Simulation summary

DFT-r2SCAN gives FeAsS in P21/c a Debye-averaged speed of sound of 4.96 km s⁻¹, a fastest elastic wave speed in any crystal direction of 7.72 km s⁻¹, a minimum acoustic velocity v_min over all propagation directions of 3.96 km s⁻¹, a polycrystalline acoustic impedance of 45.4 MRayl and a κ_min (Cahill, 300 K) of 1.24 W m⁻¹ K⁻¹.